Calculated properties

ωB97M(2)//PBE0-D3(BJ) predicts that the gas-phase reaction Rh(MeCp)(chd) → Rh(cyclo[CH2CHCHCHCHCH]) + cyclo[C(CH3)CHCH2CHCH] (chd: 1,3-cyclohexadiene) (remark: not checked against measurements; a ground state's spin is unsure) has a reaction enthalpy ΔrH at T = 298 K of 387.7 kJ mol⁻¹. r2SCAN+rVV10 gives the reaction BuSH → SBu* + H* (by S-H scission, opening one of the surface's Si-N bonds; BuSH = butanethiol) on amorphous Si3N4 with 4.3 F and 4.3 NH per nm² (1.16 nm² cell) (remark: not checked against measurements; its edge-sharing tetrahedra may be unusually reactive; one patch of a glass that a learned potential made; the slab has a lower form) a ΔE_rxn (separated reactants → adsorbed products) of -0.65 eV. PBEsol ΔSCF on r2SCAN+rVV10 geometries predicts that a C atom (in CO; bonded to O, and to 2 Ru of the surface) of reacted W(CO)6 (split into C4O4W (on Al and Ru) and 2 × CO (on Ru)) on clean RuAl(110) (surface coverage 1.00 nm⁻²) (remark: its lab check passed, but had no case like this; other products may be lower) has a C 1s core-level binding energy (CLBE, Fermi-level reference, aligned to one measured peak) of 285.83 eV. r2SCAN+rVV10//rev-vdW-DF2 gives the reaction CCH2CH2CCCH2CHC* → CCH2CH2CCCHCHC* + H* on Ru(0001) (remark: the same calculation in rev-vdW-DF2 missed its lab check) an ETS − EIS, with the adsorbed reactant as initial state of 0.69 eV. transition-state theory on rev-vdW-DF2//r2SCAN+rVV10 gives the reaction MoCl5 → MoCl4* + Cl* at a full inhibitor layer of dichlorodimethylsilane (bound by SiMe2Cl2 → SiC2H6* + 2 Cl*; 2.0 per nm²) on clean (110) facet of W (cell footprint 1.48 nm², gas pressure set to 10 Pa) (remark: not checked against measurements; an unconfirmed saddle; the inhibitors move aside, over an unknown barrier; with estimated vibrations) a log10 of the reverse rate constant in s⁻¹ at 400 °C of 7.6 and a base-10 logarithm of the reactive sticking coefficient, 400 °C of 0.0. LAK on r2SCAN geometries predicts that monoclinic β-Ga2O3 (C2/m) with 8.33% of the Ga atoms replaced by Tl (3.2×10²¹ cm⁻³) (periodic neutral impurity centers of C1h symmetry, 6 O in the first coordination shell, pristine r2SCAN lattice vectors, non-SOC calculation) (remark: not checked against measurements) has a shift caused by doping in the lowest of the levels split from the top of the valence band of -0.287 eV, a weight of the lowest split VBM level in the spectral function of 11 %, a shift of the second-lowest VBM sublevel (doped − undoped) of -0.008 eV and a SW of the 2nd-lowest VBM sublevel of 77 %. ωB97M-V/SMD//B3LYP-D4 with no outer waters gives the aqueous conversion of [AsO2(HO2)2(OH)]²⁻ (trigonal bipyramidal, singlet, ligand bound by 2 O, protonated at O ×2) to [AsO(HO2)2(OH)3]²⁻ (octahedral, singlet, ligand bound by 2 O, protonated at O ×2) (balanced by liquid water; ligand, in any protonation state: peroxide) (remark: not checked against measurements) a standard Gibbs free energy change at 25 °C of 23.2 kJ mol⁻¹. rev-vdW-DF2 gives the Ni adatom defect in free-standing monolayer MoS2 (2H phase) a favoured charge state q for EF in the middle of the gap of 0.00 e. r2SCAN+rVV10 predicts that polar Pca2₁ HfO2 with anion-site N at 3.12% and charge-compensating O vacancies at 1.56% of the O sites (no applied stress or strain, modeled with a Hf32O61N2 cell) has an average clamped static dielectric constant of 20.8, a static dielectric constant along the long a axis at fixed strain of 18.8, a low-frequency dielectric constant along [010], clamped cell of 21.9 and a static dielectric tensor component ε33 at fixed strain, with 3 along the polar axis c of 21.6. TASK on r2SCAN geometries predicts that heavily Sn-doped 4H-SiC (P6_3mc) with 6.25% substitution on the C sublattice (3.0×10²¹ cm⁻³) (ordered array of neutral impurities on hexagonal (h) sites, 4 nearest-neighbor Si, pure host's r2SCAN lattice, local symmetry 3m, spin-orbit coupling neglected) (remark: not checked against measurements; another form is close in energy, and other methods may prefer it; the doped cell is a semimetal) has a calculated mean energy of the third-lowest impurity band in the gap (above the valence band edge) of 2.69 eV, a calculated bottom of the third-lowest impurity band in the gap (above the valence band edge) of 2.49 eV, a calculated top of the third-lowest impurity band in the gap (above the valence band edge) of 3.24 eV, a filling of the third-lowest impurity band in the gap of 18 %, a share on Sn of the third-lowest impurity band in the gap of 35 % and a share on Sn's neighbors of the third-lowest impurity band in the gap of 23 %. rev-vdW-DF2 predicts that thiophene adsorbed on bare β-Mo2N(001) (molecular adsorbate, areal density 0.69 nm⁻²) (remark: the same calculation in r2SCAN+rVV10 missed its lab check; the surface is metastable, as it has a lower form) has an adsorption energy, defined as E(adsorbate/surface) − E(surface) − E(free adsorbate) of -2.62 eV. harmonic transition-state theory on rev-vdW-DF2 predicts that C2H4* → 2 CH2* on Pt(111) (remark: this method missed its lab check on barriers) has a log10 k_fwd (s⁻¹) at 200 °C of -7.2, a log10 k_fwd (s⁻¹) at 300 °C of -3.6, a log10 k_fwd (s⁻¹) at 400 °C of -1.1, a log₁₀(k_−1/s⁻¹), reverse step, per site with θ = 1 for each reacting adsorbate, T = 300 °C of 1.1 and a log10 of the reactive sticking coefficient at 300 °C of -7.9. transition-state theory on r2SCAN+rVV10 gives the reaction Al(CH3)3(g) → Al(CH3)2* + CH3* (dissociative adsorption; Al(CH3)2 goes to the As atom and CH3 to the Al atom) at two bonded surface atoms (bare Al and bare As) on clean AlAs(110) (1.36 nm² cell) (remark: this method missed its lab check on barriers) a log10 of the rate constant in s⁻¹ from the adsorbed state at 400 °C of 11.5, a log10 of the rate constant in s⁻¹ from the adsorbed state at 550 °C of 12.0 and a log10 of the rate constant in s⁻¹ from the adsorbed state at 700 °C of 12.3. transition-state theory on optB88-vdW//r2SCAN+rVV10 (no better than guessing on published processes) predicts that the initial uptake of tricarbonyl(2,3-dimethylbutadiene)ruthenium after the inhibitor acetic acid (100 Pa; a layer with a one-molecule gap in each cell wherever it stays, which leaves SiOCH with none) on bare Cu(111) vs. methylated a-SiO2 as a SiOCH model (2.8 nm⁻² Si-CH3, 1.4 nm⁻² OH) (precursor pressure at the surface 10 Pa) (remark: r2SCAN+rVV10 missed its lab check on sticking probabilities; first steps on ideal surfaces, not a film's selectivity; one patch of a glass that a learned potential made; the limits are for a further step that takes 1 s or no time; the slab may have a lower form; this approach missed its lab check on selectivity; uptake on Cu(111) is rough; uptake on SiOCH may be too low) has a log10 uptake-rate ratio, Cu(111) over SiOCH, at 250 °C (lower bound) of -10.8, a log10 uptake-rate ratio, Cu(111) over SiOCH, at 350 °C (lower bound) of -9.2, an upper end of the range of log10(rate on Cu(111) / rate on SiOCH) for uptake at 250 °C of -8.9 and an upper end of the range of log10(rate on Cu(111) / rate on SiOCH) for uptake at 350 °C of -6.7. ωB97X-D3(BJ) predicts that gaseous TaF5(NMe3)⁻ (doublet, anion of: pentafluoro(trimethylamine)tantalum) has an E_ZPE of 3.628 eV. r²SCAN predicts that CeO2 in Fm-3m, #225 (CaF2 prototype, tensile axis ∥ [111], all other σij = 0) has a volume change at 15% tensile strain of 6.5 %, a volume change at 17.5% tensile strain of 8.0 % and a volume change at 20% tensile strain of 9.6 %. transition-state theory on optB88-vdW//r2SCAN+rVV10 predicts that the reaction Mo(NMe2)4 → C8H23MoN4* + H* (by C-H scission; Mo(NMe2)4 = tetrakis(dimethylamido)molybdenum) at a full inhibitor layer of acetylacetone (enol) (bound by Hacac → C5H7O2* + ½ H2; 3.3 per nm²), less one molecule per cell, on clean (110) facet of Mo (cell footprint 1.54 nm², gas pressure set to 10 Pa) (remark: not checked against measurements; an unconfirmed saddle; assumes that the H is carried off; with estimated vibrations) has a log10(net TOF / s⁻¹) at 150 °C, without competing reactions of -3.7, a log10(net TOF / s⁻¹) at 250 °C, without competing reactions of -4.0 and a log10(net TOF / s⁻¹) at 350 °C, without competing reactions of -4.2. r2SCAN+rVV10 gives a Ga dangling bond (backed by two As and one O) near the interface of Al2O3 on cation-terminated In0.5Ga0.5As(001) (0.5 Å into the In0.5Ga0.5As from interface 2, the lower cation-terminated (001) face of In0.5Ga0.5As against Al2O3, total charge 0, reaction: Ga-H + H2O → Ga-OH + H2) (remark: one path at one site in one model; an end point may not be fully relaxed; not checked against measurements) an energy of the reaction's starting structure, taking the isolated uncharged passivated site plus H2O in vacuum as zero of -0.78 eV. B3LYP-D4/C-PCM with 12 explicit outer waters predicts that [VOCl(OH)3]2− in water (trigonal bipyramidal, doublet) has a mean distance from vanadium to the coordinated chlorine atoms of 2.494 angstrom, an average vanadium–oxo bond length of 1.622 angstrom, an average V–O(hydroxide) bond length of 1.938 angstrom, a count of donated hydrogen bonds to outer-sphere water of 2 and a nHB accepted from outer-shell waters of 8. r2SCAN+rVV10//PBE0-D3(BJ) gives the gas-phase reaction Al(EtCp)I2 → Al(EtCp)I + I (remark: not checked against measurements) a reaction enthalpy ΔrH at T = 298 K of 301.3 kJ mol⁻¹. PBEsol ΔSCF on r2SCAN+rVV10 geometries predicts that a Cl atom (bonded to Hf; accepting an H bond from O; one of 4 alike) of intact adsorbed HfCl4 on α-cristobalite SiO2(101) with OSiMe3 and OH coverages of 2.4 and 2.4 nm⁻² (surface coverage 0.61 nm⁻²) (remark: not checked against measurements; one of several forms of this termination) has a Cl 2p3/2 binding energy shift relative to Cl bonded to Hf in gas-phase HfCl4 of -2.05 eV. HSE predicts that the point defect N(i) in diamond (C) (charge-neutral, 1 unpaired spin) (remark: from a small supercell, whose images affect the defect strongly) has a dNN(N–C) of 1.26 angstrom, a radial force constant of the shortest N–C pair of 69.5 eV/Å², an interatomic distance r(N–C) to the 2nd through 3rd closest C atoms of 1.38 angstrom and a bond-stretching force constant between nitrogen and each of its 2nd to 3rd closest carbon atoms of 32.7 eV/Å². r²SCAN predicts that an In atom (bonded to 5 O; 3.69 Å from the defect) at interstitial H (charge +1; as a hydroxyl; nearest metals In at 2.6 Å, In at 2.7 Å, In at 2.7 Å, Zn at 2.7 Å and Zn at 3.6 Å) in low-density amorphous InGaZnO4 (5.24 g/cm³) (remark: not checked against measurements; a learned potential made the glass; without the cell's charged background, about 0.2 eV higher per unit of positive charge; with the core hole its sign may differ) has an initial-state contribution to the In 1s binding energy shift from the average over In atoms in the defect-free film of 0.39 eV and an In 1s binding energy shift in the initial-state approximation, relative to the same atom without the defect of 0.02 eV. rev-vdW-DF2 predicts that the (110) facet of RhAl, Al/Rh-terminated, with adsorbed CH (periodic surface cell of 1.01 square nanometres) (remark: not checked against measurements) has an E_f per adsorbate at 1.0 nm⁻² (average, referenced to CH4(g) and H2(g)) of 1.77 eV, an E_f per adsorbate at 4.0 nm⁻² (average, referenced to CH4(g) and H2(g)) of 1.81 eV, an E_f per adsorbate at 5.9 nm⁻² (average, referenced to CH4(g) and H2(g)) of 2.00 eV, an E_f per adsorbate at 7.9 nm⁻² (average, referenced to CH4(g) and H2(g)) of 2.05 eV and an E_f per adsorbate at 9.9 nm⁻² (average, referenced to CH4(g) and H2(g)) of 2.13 eV. r2SCAN-D4//ωB97X-D3(BJ) gives the gas-phase dissociative electron attachment e⁻ + Si(nPr)Cl2 → Si(nPr)Cl⁻ + Cl (remark: not checked against measurements) a 0 K thermochemical threshold energy of 2.59 eV. transition-state theory on rev-vdW-DF2//r2SCAN+rVV10 gives the reaction N-H* + Zr(NMe2)4 → N-Zr(NMe2)3* + HNMe2 (first ligand exchange) on Si(100)-2×1 saturated with coadsorbed NH2 and H (one pair per dimer, all NH2 on one side of the row) (computational cell spanning 1.18 nm^2) (remark: r2SCAN+rVV10 missed its lab check on barriers) a log10 of the rate constant (s⁻¹) for reaction from the adsorbed state at 100 °C of 7.1, a log10 of the rate constant (s⁻¹) for reaction from the adsorbed state at 200 °C of 8.1, a log10 of the rate constant (s⁻¹) for reaction from the adsorbed state at 300 °C of 8.7 and a log10 of the rate constant (s⁻¹) for reaction from the adsorbed state at 400 °C of 9.1. DD-PBE0 + transition-state theory with r2SCAN prefactors predicts that oxygen vacancy in amorphous In–Zn–O (In:Zn = 1:3) (153-atom supercell, sample 4) (remark: a learned potential made the glass; not checked against measurements) has a diffusion activation energy of the defect (charge state +2, 100–400 °C) of 1.11 eV and a log₁₀(D₀ / cm² s⁻¹) for charge state +2, 100–400 °C of -3.0. PBE0-D3(BJ)/SMD//B3LYP-D4 with 12 explicit outer waters gives the conversion of [LaF3(H2O)5] to [LaF4(H2O)3]⁻ in water by uptake of one F⁻ ion and loss of 2 H2O (remark: the same calculation in ωB97M-V/SMD missed its lab check; the method's mean absolute error on like measurements is 2.2 log units) a log stability constant (log₁₀ K) at 25 °C of -1.0. ωB97X-D3(BJ) gives gaseous IrF2Cl2 (name: dichlorodifluoroiridium) a distance between the central Ir atom and a coordinating F atom of 1.843 angstrom, a distance between the central Ir atom and a coordinating Cl atom of 2.204 angstrom, a Cl–Ir–Cl angle of 180 deg, an angle Cl-Ir-F of 90 deg and a F–Ir–F angle of 180 deg. RPBE ΔSCF on r2SCAN+rVV10 geometries gives a surface Ni atom (bonded to 4 Si, and to Cl of the adsorbate; 0.2 Å above the adsorbate-free surface's top heavy atom; one of 2 alike) beside reacted WOCl4 (split into Cl3OW (on Ni and Si) and Cl (on Si)) on clean NiSi(010) surface (indexed in Pnma with b as the shortest axis) (surface coverage 0.89 nm⁻²) (remark: its lab check passed, but had no case like this; the thin slab distorts; the surface is metastable, as it has a lower form; its calibration, in a metal, may not carry over; other products may be lower) a Ni 2p3/2 core-level binding energy (CLBE, Fermi-level reference, aligned to one measured peak) of 852.79 eV. PBE0-D3(BJ)//ωB97X-D3(BJ) predicts that the gas-phase dissociative ionization e⁻ + C3F8 → n-C3F7 + F⁺ + 2 e⁻ (parent molecule: octafluoropropane) has a 0 K thermochemical threshold energy of 22.55 eV. GGA-PBEsol gives a freestanding [111]-oriented nanowire, 0.84 nm in diameter, of CoAl in Pm-3m, #221 (wire stoichiometry Al12Co12, 24 atoms in the 1D unit cell) (remark: not checked against measurements) an energy ΔE above the bulk crystalline phase (T = 0 K) of 0.951 eV/atom and an excess energy per unit nominal surface area at 0 K of 2.84 J m⁻².